First-principles data

formula & symmetry & case & method & remark & result \\
\hline
nitrogen–phosphorus neutral-atom pair in isolation & - & vs. E$_{cm}$, classical scattering on the repulsive part of V(r), lowest state found & scalar-relativistic ωB97M-V & not checked against measurements & elastic momentum-transfer cross section Q$_m$ at 100 eV 2.00 Å²; elastic momentum-transfer cross section Q$_m$ at 300 eV 1.04 Å²; elastic momentum-transfer cross section Q$_m$ at 1000 eV 0.428 Å²; elastic momentum-transfer cross section Q$_m$ at 3000 eV 0.165 Å² \\
amorphous SiO$_2$ with 4.1 OH/nm² & - & reaction MoF6 → MoF5* + F* at a full inhibitor layer of bis(dimethylamino)dimethylsilane (bound by SiMe2(NMe2)2 + H* → SiC4H12N* + C2H7N; 2.1 per nm²), less one molecule per cell,, 10 Pa gas pressure, 1.45 nm² cell & transition-state theory on r2SCAN+rVV10 & not checked against measurements; a product has no bond to the surface, and might desorb; its electronic state is in doubt; one patch of a glass that a learned potential made; the product can fall back, so it assumes a further step that takes 1 s; the reference layer relaxed to a lower form; the slab has a lower form; with estimated vibrations & log10(r$_{net}$ / s⁻¹) per site at 250 °C, competing reactions neglected -11.3; log10(r$_{net}$ / s⁻¹) per site at 400 °C, competing reactions neglected -8.7; log10(r$_{net}$ / s⁻¹) per site at 550 °C, competing reactions neglected -8.1 \\
NH$_2$/NH-terminated a-Si$_3$N$_4$ (4.3 NH$_2$ nm⁻², 4.3 NH nm⁻²) & - & Cl atom (bonded to Si) of intact adsorbed SiH2Cl2, surface coverage 0.86 nm⁻² & PBEsol ΔSCF on r2SCAN+rVV10 geometries & its lab check passed, but had no case like this; one small patch, and a learned potential made the glass; the surface is metastable, as it has a lower form & Cl 2p3/2 core-level binding energy (CLBE, from the surface's pre-adsorption vacuum level, aligned to one measured peak) 203.73 eV \\
indium zinc oxide (amorphous, 1 In per 2 Zn) & - & O atom (of a hydroxyl; neighbours Zn at 2.04 Å (which has 4 O), In at 2.17 Å (4 O), In at 2.35 Å (6 O); H at 1.004 Å; 1.0 Å from the defect) at an O vacancy holding two H (charge +2; as one H on metal and a hydroxyl; the missing O was bonded to 2 In and 2 Zn; nearest metals Zn at 2.0 Å, In at 2.1 Å, In at 2.6 Å, Zn at 3.0 Å and Zn at 3.0 Å) & DFT-r2SCAN & not checked against measurements; a learned potential made the glass; without the cell's charged background, about 0.2 eV higher per unit of positive charge; with the core hole its sign may differ & initial-state O 1s core-level binding energy shift relative to the O average in the defect-free film 1.02 eV; initial-state O 1s core-level binding energy shift relative to the same atom in the defect-free structure 1.17 eV \\
addition reaction WO$_2$Cl$_2$ + CH$_3$OH → WO(CH$_3$O)(OH)Cl$_2$ in the gas phase & - & - & PW6B95-D3(BJ)//ωB97X-D3(BJ) & not checked against measurements & activation enthalpy ΔH‡ at 298 K for the singlet pathway from isolated reactants 35.8 kJ mol⁻¹ \\
In4AsP3 & P-43m & interstitial Mg, an ordered alloy, in the growth that favours it most, with chemical potentials relative to the elements of -0.88 eV for Mg & r2SCAN+rVV10 with HSE06 band edges + a hydrogenic model with r2SCAN's band mass & a lower state may be missing; not checked against measurements & charge-state +1 formation energy (E$_F$ at the VB maximum) 0.81 eV; charge-state 0 formation energy (E$_F$ at the VB maximum) 1.95 eV \\
Ta$_2$V$_3$Si & P6$_3$/mmc & crystal structure from r2SCAN & PBEsol + Boltzmann transport with a constant relaxation time & the same calculation in r2SCAN missed its lab check on Hall coefficients for a constant mean free path & ordinary R$_H$ (B ∥ a, B → 0, 295 K) 3.14 ×10⁻¹⁰ m³/C; low-field ordinary R$_H$ (295 K, H ∥ c) -0.031 ×10⁻¹⁰ m³/C; directional mean of the ordinary Hall coefficient for ω$_{cτ}$ ≪ 1 at 295 K (R$_H$ < 0 for electrons) 2.08 ×10⁻¹⁰ m³/C \\
Lu$_2$Pt & Pnma & after r2SCAN structural relaxation, unit cell with b < a < c & DFT-r2SCAN & - & product of bulk resistivity and electron mean free path for current along a, with constant mean free path 41.2 ×10⁻¹⁶ Ω m²; ρλ along the b axis at constant λ 15.2 ×10⁻¹⁶ Ω m²; (ρ₀λ)_c, constant mean free path 22.6 ×10⁻¹⁶ Ω m²; ρλ product (constant mean free path, from the direction-averaged conductivity) 22.3 ×10⁻¹⁶ Ω m² \\
reaction Ti(CH3CH(CH2)CH3)(CH3)Cl2* → Ti(CH3C(CH2)CH3)(CH3)Cl2* + H* on Al-terminated γ-TiAl(110) & - & - & RPBE//rev-vdW-DF2 & this method puts whole depositions too far uphill & ΔE$_{rxn}$ (species adsorbed separately) 0.44 eV \\
a-InGaZnO$_4$ cooled at a rate of 3 × 10¹² K/s & - & Ga atom (bonded to 4 O at 1.82 to 1.90 Å), melt-quench model no. 3, without defects & LAK on r2SCAN geometries & such values missed their lab check; a learned potential made the glass & ⁷¹Ga QCC (C_Q) 18.9 MHz \\
bare TiN(100) & - & N atom (bonded to 3 C; one of 2 alike) of intact adsorbed 1,3-dimethylimidazol-2-ylidene, coverage 0.86 per nm² & RPBE ΔSCF on r2SCAN+rVV10 geometries & not checked against measurements; the hole is probably overscreened in this small cell & core-level N 1s binding-energy shift (relative to N bonded to 3 C in gaseous IMe, after adding the adsorbate-free surface's work function) -1.54 eV \\
gas-phase ligand exchange Ni(acac)2 + BH3 → NiH(acac) + BH2OC(CH3)(CHC(CH3)(O)) & - & acac: acetylacetonate & ωB97X-D3(BJ) & a ground state's spin is unsure & molar reaction entropy Δ$_r$S at T = 298 K and p = 1 bar 23.0 J/(mol K); change in zero-point energy on reaction 9.4 kJ mol⁻¹ \\